With AM05, we obtain for TaNb3N4O4 [P1] (remark: doubtful: it includes the strain energy of another functional's geometry) an E_mix (ref. TaNO and NbNO, both P21/c) of -0.162 meV atom⁻¹.